Computed values

Q: What does r2SCAN give for a (10-10)-oriented surface of hexagonal Ba$_3$ZnTiWO$_9$ [P6$_3$mc] (remark: about 1.4 eV more on a face of like energy)?
A: The E$_{vac}$ − E$_{CBM}$ (semilocal DFT) is 1.37 eV and the E$_{vac}$ − E$_{VBM}$ (semilocal DFT) is 4.82 eV.

Task: estimate the r2SCAN result for cubic intermetallic FeZn$_7$ [Fm-3m].
Answer: mean formation energy of a set of vacancies -0.09 eV

Task: estimate the r2SCAN+rVV10 result for monoclinic Pb$_{16}$O$_{15}$Se [Cm].
Answer: density 9.31 g/cm^3, formation energy with respect to competing phases 48 meV atom⁻¹ and E$_{coh}$ 4.16 eV per atom

Q: What does the study of a defect (r2SCAN, against HSE06's band edges) give for interstitial Mn in hexagonal barium tin oxide BaSn$_3$O$_4$ [P-62c]?
A: The defect formation energy E$_f$ (E$_F$ at midgap, most favorable chemical potentials) is 3.06 eV and the formation energy of the interstitial with the Fermi level at midgap, referenced to the pure element is 1.94 eV.

Q: What does r2SCAN give for Pd8Au2Al [C2/m]?
A: The incompressibility is 177 GPa.

Q: What does r2SCAN give for monoclinic lithium manganese tantalum oxide Li$_7$MnTa$_8$O$_{24}$ [C2/m]?
A: The density is 7.22 g/cm^3, the formation energy with respect to competing phases is 124 meV atom⁻¹ and the E$_{coh}$ is 6.43 eV per atom.

Q: What does r2SCAN give for the (130) surface of Y3AgN [Imma]?
A: The work function φ is 2.78 eV.

Q: What does r2SCAN give for cubic bismuth aluminum oxide Bi$_3$Al$_5$O$_{12}$ [Ia-3d]?
A: The ΔE$_f$ is -2.52 eV per atom.